First-principles data

* Sc3TiN4 (Cmmm), neutral N interstitial, 32-atom cell: DFT-LDA density of states within about 0.4 eV of the Fermi energy 0.189 states/eV per atom